First-principles data

Formula; Symmetry; Case; Functional; Wavenumber of the lowest-lying optical phonon at the Brillouin zone centre (negative if imaginary) [cm-1]
trigonal Al2AsIn2Sb3; #156; -; DFT-PBEsol; 30.00
TaNiGa; F-43m; +2% biaxial strain in the (001) plane, other dimensions held; DFT (r2SCAN); 184.1